* Li₂YO₆I (space group R-3, No. 148), (11-20) surface plane, t_film = 10.3 Å: DFT-HSE06 specific surface energy 1.43 J m-2
* BaZnIn (space group C2/m, No. 12), (010) surface plane, t_film = 5.0 Å: DFT-PBEsol specific surface energy 0.62 J m-2